DFT results

Q: What does SevenNet-l3i5 (machine-learned potential) give for Ni6MnFe5 in Immm?
A: The lowest optical phonon at the zone centre (negative if imaginary) is 93.62 cm⁻¹.

Q: What does MACE-MPA-0 (machine-learned potential) give for AlHg2Cu5 in I4/mmm?
A: The shear modulus (Hill average) is 25.18 GPa, the Young's modulus (Hill average) is 69.86 GPa, the elastic constant C11 is 167.6 GPa, the elastic constant C12 is 45.11 GPa, the elastic constant C13 is 95.19 GPa and the elastic constant C33 is 121.8 GPa.